Simulation summary

1. zinc-blende mercury selenide(1 1 0) slab (space group No. 216), 15.5 Å film: DFT (PBE) mean nearest-neighbor separation 2.670 angstrom, height difference between the highest and lowest nuclei in the film 13.69 angstrom, smallest interatomic separation 2.639 angstrom
2. tetragonal InRuZrMg(1 1 0) slab (space group No. 99), 4.6 Å film: DFT (PBEsol) mean nearest-neighbor separation 2.677 angstrom, height difference between the highest and lowest nuclei in the film 2.555 angstrom, smallest interatomic separation 2.452 angstrom
3. TaNi2 (space group I4/mmm), (001) surface, 3.9 Å film: DFT (PBEsol) mean nearest-neighbor separation 2.583 angstrom, height difference between the highest and lowest nuclei in the film 2.653 angstrom, smallest interatomic separation 2.583 angstrom
4. zinc-blende cadmium selenide(1 1 0) slab (space group No. 216), 4.3 Å film: r2SCAN meta-GGA mean nearest-neighbor separation 2.580 angstrom, height difference between the highest and lowest nuclei in the film 2.599 angstrom, smallest interatomic separation 2.580 angstrom
5. monoclinic Ti2Zr3N5(1 0 0) slab (space group No. 12), 14.2 Å film: DFT (PBE) mean nearest-neighbor separation 2.131 angstrom, height difference between the highest and lowest nuclei in the film 13.40 angstrom, smallest interatomic separation 1.934 angstrom
6. rhombohedral BiSbSeTe2 (space group No. 160), 2D sheet, 2 layers: PBE+D3(BJ) mean nearest-neighbor separation 3.014 angstrom, geometric thickness (center to center of the outermost atoms) 17.05 angstrom, avg. interlayer spacing 9.897 angstrom
7. orthorhombic perovskite strontium zirconate(1 0 0) slab (space group No. 62), 8.7 Å film: r2SCAN meta-GGA mean nearest-neighbor separation 2.121 angstrom, height difference between the highest and lowest nuclei in the film 7.667 angstrom, smallest interatomic separation 1.925 angstrom
8. full-Heusler NbFe2Al (space group Fm-3m), (110) surface, 8.4 Å film: DFT (PBE) (remark: doubtful) mean nearest-neighbor separation 2.487 angstrom, height difference between the highest and lowest nuclei in the film 6.484 angstrom, smallest interatomic separation 2.429 angstrom
9. PdNiGeSi (space group Pmn21), (100) surface, 3.5 Å film: DFT (PBE) mean nearest-neighbor separation 2.270 angstrom, height difference between the highest and lowest nuclei in the film 2.267 angstrom, smallest interatomic separation 2.188 angstrom
10. orthorhombic Bi2TiZr2Mg(1 0 0) slab (space group No. 71), 6.3 Å film: DFT (PBE) mean nearest-neighbor separation 2.928 angstrom, height difference between the highest and lowest nuclei in the film 4.940 angstrom, smallest interatomic separation 2.802 angstrom
11. cubic Zn3Eu(1 1 0) slab (space group No. 225), 4.7 Å film: DFT (PBEsol) mean nearest-neighbor separation 2.679 angstrom, height difference between the highest and lowest nuclei in the film 3.501 angstrom, smallest interatomic separation 2.546 angstrom
12. HfZrSe4 (space group R-3m), (11-20) surface, 7.4 Å film: DFT (PBEsol) mean nearest-neighbor separation 2.623 angstrom, height difference between the highest and lowest nuclei in the film 5.329 angstrom, smallest interatomic separation 2.599 angstrom